## Ga2CuAgO4 (No. 187)
evGW0@r2SCAN results
computed lowest direct bandgap: 2.692 eV

## K2MgCl2I2 (No. 139), at 1.5 GPa
QSGW results
computed lowest direct bandgap: 7.030 eV
median optical excitation energy: 11.46 eV

## Pb2CdO2I2 (No. 12)
DFT-HSE06 results
computed lowest direct bandgap: 3.244 eV

## NaAg2InCl6 (R3)
DFT-PBEsol results
computed lowest direct bandgap: 1.652 eV

## TiSi2O6 (C2)
DFT-HSE06 results
computed lowest direct bandgap: 6.099 eV

## MgPb3S3Se (R3m), +4.5% biaxial strain in the (0001) plane
revPBE0 results
computed lowest direct bandgap: 1.697 eV
median optical excitation energy: 4.433 eV

## post-aragonite CaCO3
DFT-HSE06 results
computed lowest direct bandgap: 6.443 eV

## AlSCl (No. 160), -0.8% uniaxial strain along [11-20]
DD-r2SCANH results
computed lowest direct bandgap: 6.487 eV
median optical excitation energy: 10.68 eV